| crystal | symmetry | case | functional | remark | result |
|---|---|---|---|---|---|
| La4MgRu | No. 216 | substitutional Mn impurity at the Ru site, substituted fraction x = 1/4 | PBEsol | doubtful | substitution energy E_sub 1.48 eV |
| CrN4NbTi2 | No. 10 | substitutional Mo impurity at the Nb site, substituted fraction x = 1/4 | r2SCAN+rVV10 | - | density of states within about 0.4 eV of the Fermi energy 0.423 states/eV per atom; spin polarization around the Fermi energy 3.11 %; net μ_spin per cell 9.314 μB; maximum local spin moment 2.333 μB |
| Ca3Mg4 | No. 176 | - | AM05 | doubtful: it includes the strain energy of another functional's geometry | formation energy from the elements -0.03 eV atom⁻¹ |
| BaMg2As2 | I4/mmm | neutral As vacancy, 45-atom cell | HSE06 | - | calculated HOMO-LUMO gap 0.000 eV |
| AuK2P | No. 63 | substitutional Se impurity at the P site, substituted fraction x = 1/8 | MS0 | doubtful | net μ_spin per cell 0.014 μB; maximum local spin moment 0.000 μB |
| Ag2IrZn5 | No. 12 | neutral vacancy on the Ag sublattice, periodic cell with 32 atoms | r²SCAN | - | average outward displacement of the defect's nearest neighbors -0.050 Å; largest displacement of a host atom 0.095 Å |
| CaGeO5Zr | No. 2 | substitutional Ti impurity at the Zr site (site 2 of 2), substituted fraction x = 1/4 | r²SCAN | - | mean distance between the dopant and its 6 nearest neighbours 1.983 Å; change in average atomic volume -2.462 % |
| BaPZn | - | film with its surfaces parallel to the (010) planes, ~12 Å thick, indexed on the ordered crystal's axes | PBEsol | - | EA 2.75 eV |
| Mn3Si4 | I4/mmm | (001) surface, 9.2 Å film | HSEsol | - | net spin moment 0.22 Bohr magnetons per atom |
| Ga4AlP5 | R3m | (11-20) surface, 3.8 Å film | r²SCAN | - | E_vac − E_VBM 5.93 eV |
| Al2MoRu3 | No. 123 | - | r2SCAN+rVV10 | - | density of states within about 0.4 eV of the Fermi energy 0.579 states/eV per atom |
| RhPdZnAl | P4mm | (110) surface, 8.5 Å film | HSE06 | doubtful: it includes the strain energy of another functional's geometry | γ_surf 1.64 J m⁻² |